DFT results

When InAlSb2 (space group R3m) (+1.6% uniaxial strain along [11-20]) is calculated with HSE06, the atomic volume is 32.4 Å^3/atom.
When Mg2YAg3 (space group P4/mmm) (cell parameters taken from Mg2YPd3) is calculated with r2SCAN, the N(E) within ~0.2 eV of E_F is 0.494 states/eV per atom, the Drude plasma energy ħω_p averaged over directions is 6.170 eV, the ω_p (basal plane) is 6.521 eV, the bare c-axis plasma frequency ω_p,c is 5.399 eV, the mean ρ_0 × λ over crystal directions is 11.09 10⁻¹⁶ Ω m² and the basal-plane resistivity scaling figure of merit (ρ_0λ) is 10.37 10⁻¹⁶ Ω m².
When Cd3Zn2Se3STe (space group Cm) is calculated with PBEsol, the B_0 is 54 GPa.
When KNO2 (space group C2) is calculated with GAM, the minimum optical phonon frequency ω_min at the Γ point (imaginary modes negative) is 70.83 cm^-1, the mean high-frequency relative permittivity is 2.096 and the isotropically averaged refractive index n(λ → ∞) is 1.448. Experiment gives KNO2 (R-3m) a refractive index of 1.466 (at 589 nm, in the basal plane).
When ZrSiO4 (space group I-4m2) is calculated with LDA (remark: doubtful: it includes the strain energy of another functional's geometry), the formation energy from the elements is -3.26 eV atom⁻¹. Experiment gives ZrSiO4 (zircon, I41/amd) a formation enthalpy of -2033.4 kJ/mol.
When MnNbPt2 (space group P4/mmm) is calculated with PBEsol, the minimum optical phonon frequency ω_min at the Γ point (imaginary modes negative) is 90.76 cm^-1.
We ran optB86b-vdW on MoAg2Cu (space group I4/mmm) (on the lattice of MoRh2Cu) and found that its N(E) within ~0.2 eV of E_F is 0.905 states/eV per atom and its average band velocity magnitude at E_F is 2.396 10⁵ m/s.
When K2TeS3 (space group Cc) (cell parameters taken from Ag2TeS3) is calculated with HISS, the calculated energy gap is 1.86 eV.
When TaW2MoCo2 (space group Fmm2) is calculated with r2SCAN, the atomic volume is 14.2 Å^3/atom.
When CuCNTe (space group P63mc) is calculated with vdW-DF2 (remark: without LO-TO splitting), the highest-frequency Γ mode without LO–TO splitting is 2131 cm^-1.
We ran rev-vdW-DF2 on CdHg3Se2STe (space group Cm) and found that its formation energy from the elements is -0.24 eV atom⁻¹.
When InBiTe2 (space group R3m) is calculated with rSCAN, the hole effective mass m_h* harmonically averaged over directions is 0.298 m₀.